AuCu3-type In₃Y (Pm-3m, no. 221)
functional: DFT-PBE
bulk modulus B: 54 GPa

BiCuCs₂Cl₆ (P4/mmm, no. 123)
functional: MACE-MPA-0 (machine-learned potential)
bulk modulus B: 19 GPa

Ga2AlSb3 (I-4m2)
functional: SevenNet-l3i5 (machine-learned potential)
bulk modulus B: 32 GPa

FeHgBa₂S₄ (P4/mmm, no. 123)
functional: SevenNet-l3i5 (machine-learned potential)
bulk modulus B: 40 GPa

SnSi₉ (I-4m2, no. 119), same cell size and shape as GeSi₉
functional: DFT-PBE
bulk modulus B: 99 GPa

Zn₂Ni₅Fe₃ (P4/mmm, no. 123)
functional: MACE-MPA-0 (machine-learned potential)
bulk modulus B: 162 GPa

CdIrTh (P-62m, no. 189)
functional: MACE-MPA-0 (machine-learned potential)
bulk modulus B: 115 GPa

Ga₄P₂AsSb (Pm, no. 6)
functional: PET-OMat-S+D3(BJ) (machine-learned potential)
bulk modulus B: 66 GPa